Computed values

AgIn2NiPd2 (space group #156) by PET-OMat-S (machine-learned potential) → second-order elastic constant C11 179.3 GPa, second-order elastic constant C12 104.4 GPa, second-order elastic constant C13 77.00 GPa, second-order elastic constant C33 189.3 GPa, second-order elastic constant C44 14.41 GPa